CaN₆ (space group #70), As-for-N substitution (2-fold site), 1 in 36 by DFT-r2SCAN -> energy of substitution 3.21 eV
In₂Ru₂LaB (space group #123), Ga-for-B substitution, 1 in 4 by PET-OMat-S (machine-learned potential) -> energy of substitution -0.07 eV
δ-Al3Ni2 (space group P-3m1), Hg substituting for Al (11-fold site), 1 in 18 by PET-MAD-S 1.6 (machine-learned potential) -> energy of substitution 1.70 eV
ZnGeSn₂O₆ (space group #146), Al-for-Ge substitution, 1 in 4 by DFT-PBEsol -> energy of substitution -4.18 eV
LiLaC2N4 (space group P21/m), Na substituting for Li, 1 in 4 by DFT (LDA) (remark: doubtful: it includes the strain energy of another functional's geometry) -> energy of substitution 0.81 eV
rock-salt AgBr (space group Fm-3m), O substituting for Br, 1 in 16 by DFT-r2SCAN (remark: doubtful) -> energy of substitution 1.90 eV
TaHf₂VC₄ (space group #166), Nb-for-Hf substitution, 1 in 8 by DFT-r2SCAN -> energy of substitution 0.91 eV
CaSi₃ (space group #139), Bi-for-Si substitution (site 2 of 2), 1 in 48 by DFT (LDA) (remark: doubtful: it includes the strain energy of another functional's geometry) -> energy of substitution 0.88 eV
In₈As₅Sb₃ (space group #6), Cd-for-In substitution (site 8 of 8), 1 in 16 by DFT-HSE06 -> energy of substitution 0.79 eV
ZnPd₂Ti (space group #139), Nb-for-Ti substitution, 1 in 8 by optPBE-vdW (remark: doubtful: it includes the strain energy of another functional's geometry) -> energy of substitution 1.17 eV
NiCoY₂B₂N₂ (space group #115), Zn-for-Co substitution, 1 in 4 by MACE-MPA-0 (machine-learned potential) -> energy of substitution 1.11 eV
IrSrSi (space group #198), As-for-Si substitution, 1 in 8 by DFT-HSE06 -> energy of substitution -0.51 eV
Hf3Pd3Zn2 (space group P63/mcm), Cu substituting for Zn, 1 in 8 by r2SCAN+rVV10 -> energy of substitution 0.56 eV
Pt2Se3Te (space group P2/m), Bi substituting for Te, 1 in 4 by SevenNet-l3i5 (machine-learned potential) (remark: doubtful: it includes the strain energy of another functional's geometry) -> energy of substitution 0.23 eV
LiH₂AsOF₆ (space group #74), Ag-for-Li substitution, 1 in 4 by r2SCAN+rVV10 (remark: doubtful: it includes the strain energy of another functional's geometry) -> energy of substitution 4.38 eV
AlGa₂B₂As₅ (space group #8), Ge-for-B substitution (site 1 of 2), 1 in 12 by DFT-PBEsol (remark: doubtful) -> energy of substitution 0.05 eV
BiIrTi₆ (space group #200), Cu-for-Ir substitution, 1 in 4 by N12 (remark: doubtful: it includes the strain energy of another functional's geometry) -> energy of substitution 2.02 eV
Ga₂AsSb (space group #31), Sn-for-Ga substitution (next to 1 As and 3 Sb), 1 in 16 by DFT (LDA) (remark: doubtful: it includes the strain energy of another functional's geometry) -> energy of substitution 1.09 eV
Pd₂HfMg (space group #225), Ti-for-Hf substitution, 1 in 8 by r2SCAN+rVV10 -> energy of substitution 0.40 eV
Y3Ir2Pd (space group C2/m), Cd substituting for Pd, 1 in 4 by DFT-PBEsol -> energy of substitution 1.21 eV
Al₃Ni₅ (space group #65), Zn-for-Ni substitution (next to 4 Al and 8 Ni), 1 in 20 by DFT-HSE06 -> energy of substitution 0.28 eV
ReSeTe, Sb-for-Se substitution (site 1 of 2) in a sheet, 1 in 12 by DFT-PBEsol -> energy of substitution 1.47 eV
half-Heusler PtTiGe (space group #216), Ir-for-Ti substitution, 1 in 8 by DFT-PBEsol -> energy of substitution 4.67 eV
HgPd₅As (space group #123), Ni-for-Pd substitution (12-fold site), 1 in 20 by DFT-PBEsol -> energy of substitution 0.82 eV
KMgTlSiTe4 (space group I222), Ag substituting for Mg, 1 in 4 by PET-OMat-S (machine-learned potential) -> energy of substitution 1.73 eV
AlGaN₂ (space group #160), C-for-N substitution (next to 1 Al and 3 Ga), 1 in 16 by DFT (LDA) -> energy of substitution 4.50 eV
Nb₃Si₂ (space group #127), Au-for-Si substitution, 1 in 12 by rVV10 (remark: doubtful: it includes the strain energy of another functional's geometry) -> energy of substitution 1.21 eV
CuNi₃La₂As₄ (space group #115), Au-for-Cu substitution, 1 in 4 by DFT-r2SCAN -> energy of substitution 0.44 eV
BaSb (space group P-62m), K substituting for Ba (site 2 of 2), 1 in 18 by DFT-r2SCAN -> energy of substitution 1.93 eV
SnHgCu₂Te₄ (space group #121), Co-for-Hg substitution, 1 in 4 by DFT-HSE06 (remark: doubtful: it includes the strain energy of another functional's geometry) -> energy of substitution -0.28 eV
Pt₃Nb (space group #59), Pd-for-Pt substitution (site 2 of 2), 1 in 24 by r2SCAN+SOC (remark: doubtful: it includes the strain energy of another functional's geometry) -> energy of substitution 0.24 eV
Hg2Zn2S3Te (space group Pm), Ga substituting for Zn (site 2 of 4), 1 in 8 by MS0 (remark: doubtful: it includes the strain energy of another functional's geometry) -> energy of substitution 0.84 eV